Formula & Symmetry & Case & Theory & Remark & Result & experiment \\
\hline
tetragonal rutile SnO2 & - & Be dopant on a Sn site, 1 in 16 & HSE06 hybrid DFT & doubtful: two programs disagree under PBEsol & theoretical max. energy gap near E_F 1.931 eV; total spin moment per cell 2 μB; largest atomic spin magnetic moment 0.852 μB & undoped SnO2 (P42/mnm): band gap = 3.5 eV (approximate) \\
ordered Mg0.25Cd0.75Se0.25Te0.75 & P3m1 & neutral interstitial F atom, 32-atom cell & r2SCAN+SOC & - & theoretical max. energy gap near E_F 0.901 eV; theoretical energy gap between occupied and unoccupied states 0.000 eV & - \\